1. hydrogen interstitial defect in amorphous In-Ga-Zn oxide of metal composition In:Ga:Zn = 1:1:4, 3-site mean, nearest metal neighbours of the hydroxyl O: 1 In, 2 Zn: hybrid DFT (HSE06) (remark: a learned potential made the glass; not checked against measurements) lowest single-hop barrier for proton transfer to another O, charge +1 0.59 eV